Calculated properties

With r2SCAN+rVV10, we obtain for Cs2CeAg2Te4 in C2/m an energy offset between the first and second valence bands of 0.26 eV.

With r2SCAN meta-GGA, we obtain for NaSrLaF6 in P3 an energy offset between the first and second valence bands of 0.00 eV.

Calculations on C8H10CdCl2N4 in Pc with r2SCAN+rVV10 yield an energy offset between the first and second valence bands of 0.00 eV.

With r2SCAN meta-GGA, we obtain for Rb2PtBr2F4 in I4/mmm an energy offset between the first and second valence bands of 0.00 eV.